Simulation summary

lead silicide (Pb9Si) (space group R3m) was studied in DFT (PBEsol) (remark: doubtful), where its density of states N(E) averaged over approximately EF ± 0.2 eV equals 0.275 states/eV per atom.
Within DFT (PBE), SbAlPAs (space group R3m) is found to have a density of states N(E) averaged over approximately EF ± 0.2 eV of 0.056 states/eV per atom.
yttrium nickel carbide (YNiC2) (space group Amm2) (biaxially strained by -1% in the (001) plane) was studied in r2SCAN meta-GGA, where its density of states N(E) averaged over approximately EF ± 0.2 eV equals 0.294 states/eV per atom, its mean Fermi speed equals 3.797 10⁵ m/s, its E(ε) − E(0) equals 2.333 meV per atom and its direction-averaged in-plane stress σip (positive for tension) equals -3.051 GPa.
Within DFT (PBE), platinum is found to have a density of states N(E) averaged over approximately EF ± 0.2 eV of 1.879 states/eV per atom, a mean Fermi speed of 4.055 10⁵ m/s, a G_VRH of 54.94 GPa, a VRH-averaged elastic modulus E of 153.6 GPa, an elastic stiffness coefficient c11 of 309.3 GPa and an elastic stiffness coefficient c12 of 221.2 GPa. As measured, it has a shear modulus of 61 GPa (fcc), a Young's modulus of 173 GPa (fcc), a C11 of 347 GPa (fcc) and a C12 of 250.7 GPa (single crystal, 300 K).
Within DFT (PBE), an ultrathin sheet of Mo2Ta2Se3Te5 is found to have a density of states N(E) averaged over approximately EF ± 0.2 eV of 0.421 states/eV per atom.
the Nb-Co-Cu-Sn compound Nb2CoCuSn2 (space group P3m1) (+1.5% [1-100] uniaxial strain) was studied in RPBE, where its density of states N(E) averaged over approximately EF ± 0.2 eV equals 0.814 states/eV per atom.
Within r2SCAN meta-GGA, sodium lithium gold germanide (NaLiAu2Ge2) (space group Imm2) (biaxially strained by +0.8% in the (100) plane) is found to have a density of states N(E) averaged over approximately EF ± 0.2 eV of 0.256 states/eV per atom, an E(ε) − E(0) of 0.426 meV per atom and a direction-averaged in-plane stress σip (positive for tension) of 0.525 GPa.
Sn2SSe2Te (space group P3m1) was studied in DFT (PBE), where its density of states N(E) averaged over approximately EF ± 0.2 eV equals 0.462 states/eV per atom.
ThCr2Si2-type BaPd2As2 (biaxially strained by +2.4% in the (001) plane) was studied in revPBE, where its density of states N(E) averaged over approximately EF ± 0.2 eV equals 0.431 states/eV per atom.
FeNiB2 (space group Amm2) was studied in DFT (PBE), where its density of states N(E) averaged over approximately EF ± 0.2 eV equals 0.389 states/eV per atom, its mean Fermi speed equals 3.394 10⁵ m/s, its DOS spin polarization near EF equals 13.33 % and its maximum site-projected spin moment equals 1.078 μB.
Ta2SiGe (space group Pmmm) was studied in LAK, where its density of states N(E) averaged over approximately EF ± 0.2 eV equals 0.404 states/eV per atom.
the Au-Cd-Sn compound AuCdSn2 (space group P-3m1) (biaxially strained by +3% in the (10-10) plane) was studied in DFT (PBEsol), where its density of states N(E) averaged over approximately EF ± 0.2 eV equals 0.372 states/eV per atom, its E(ε) − E(0) equals 9.629 meV per atom and its direction-averaged in-plane stress σip (positive for tension) equals 2.294 GPa.
titanium tantalum carbide (TiTaC2) (space group P4/mmm) was studied in DFT (PBEsol), where its density of states N(E) averaged over approximately EF ± 0.2 eV equals 0.293 states/eV per atom and its mean Fermi speed equals 6.859 10⁵ m/s.
TiN (space group Fm-3m) (on the lattice of HfN) was studied in rSCAN, where its density of states N(E) averaged over approximately EF ± 0.2 eV equals 0.548 states/eV per atom and its mean Fermi speed equals 5.774 10⁵ m/s.
TaMoS4 (space group P-6m2) (+1.5% biaxial strain in the (0001) plane) was studied in rev-vdW-DF2, where its density of states N(E) averaged over approximately EF ± 0.2 eV equals 0.405 states/eV per atom.
strontium calcium ruthenium oxide (SrCaRu2O6) (space group I-42m) (uniaxial ε_[100] = +3%, ε⊥ = 0) was studied in DFT (PBE), where its density of states N(E) averaged over approximately EF ± 0.2 eV equals 0.485 states/eV per atom, its DOS spin polarization near EF equals -48.39 %, its maximum site-projected spin moment equals 1.349 μB, its E(ε) − E(0) equals 7.284 meV per atom and its σ (uniaxial, tension positive) equals 6.724 GPa.
FeCoMnNi (space group Pmmm) was studied in WC (remark: not the ground state), where its density of states N(E) averaged over approximately EF ± 0.2 eV equals 1.366 states/eV per atom, its mean Fermi speed equals 2.569 10⁵ m/s, its DOS spin polarization near EF equals 37.49 % and its maximum site-projected spin moment equals 1.623 μB.
hafnium zirconium chromium nitride (Hf2ZrCr2N5) (space group R3m) (biaxially strained by +1.5% in the (0001) plane) was studied in DFT-LDA, where its density of states N(E) averaged over approximately EF ± 0.2 eV equals 0.415 states/eV per atom, its DOS spin polarization near EF equals 11.80 % and its maximum site-projected spin moment equals 1.940 μB.
Within PBE+rVV10L, Si2GeSn (space group P3m1) (biaxially strained by +2.4% in the (11-20) plane) is found to have a density of states N(E) averaged over approximately EF ± 0.2 eV of 0.211 states/eV per atom.
cobalt nickel silicide (CoNiSi4) (space group P4/mmm) was studied in RPBE, where its density of states N(E) averaged over approximately EF ± 0.2 eV equals 0.186 states/eV per atom.
h-TiAl2 (+5.4% [010]/[100] shear strain) was studied in r2SCAN meta-GGA, where its density of states N(E) averaged over approximately EF ± 0.2 eV equals 0.393 states/eV per atom, its E(ε) − E(0) equals 12.74 meV per atom and its shear stress σs equals 4.867 GPa.
zirconium nitride (space group P6_3/mmc) was studied in TPSS (remark: doubtful), where its density of states N(E) averaged over approximately EF ± 0.2 eV equals 0.432 states/eV per atom and its mean Fermi speed equals 6.119 10⁵ m/s.
Within r2SCAN meta-GGA, LiAlPCl (space group P6_3mc) is found to have a density of states N(E) averaged over approximately EF ± 0.2 eV of 0.350 states/eV per atom.
Within DFT (PBEsol), SnSi3C2Ge2 (space group P3m1) is found to have a density of states N(E) averaged over approximately EF ± 0.2 eV of 0.226 states/eV per atom.